DFT results

Q: What does GGA-PBEsol give for silver solute at the Σ11[1-10](113) symmetrical tilt grain boundary in face-centered cubic rhodium (one solute atom per 0.84 nm²) (remark: only its sign in r2SCAN was checked against measurements)?
A: The Rice-Wang embrittlement energy per solute atom, signed negative for embrittlers and positive for cohesion enhancers, solute at its lowest-energy site on either fracture surface is -1.08 eV.

Q: What does RPBE give for O at the Σ13 (510)[001] STGB in fcc Cu (one solute atom per 0.98 nm²) (remark: only its sign in r2SCAN was checked against measurements)?
A: The Δ(2γ_int) per solute atom in the Rice-Wang model, solute in the as-cleaved position (negative = embrittling) is -0.89 eV.

Task: estimate the RPBE+D4 result for H at the coincidence interface of Ru(0001) with two sheets of graphene (one solute atom per 0.82 nm², matched at 13:16 surface cells, rotated by 13.9°, graphene strained by -1% and -1%) (remark: the same calculation in r2SCAN missed its lab check; an idealized interface, with no sites tried inside the graphene).
Answer: Rice-Wang change in work of separation per solute atom, solute on the Ru fracture surface (negative if embrittling) -0.40 eV

Q: What does r2SCAN meta-GGA give for interstitial C at the coincidence interface of tetragonal MoSi2(110) with β-Si3N4(0001) (one solute atom per 0.53 nm², matched at 3:1 surface cells, rotated by 29.9°, Si3N4 strained by 3.1% and 2.8%) (remark: this method missed its lab check; an idealized interface, with no sites tried inside the Si3N4; the fracture surfaces are metastable; includes a transfer of charge that parted faces wouldn't have)?
A: The Rice-Wang ΔW_sep per solute, solute retained on the cleaved Si3N4 surface (< 0 embrittling) is 1.40 eV and the change in work of separation per unit area, solute on the Si3N4 fracture surface is 0.42 J/m².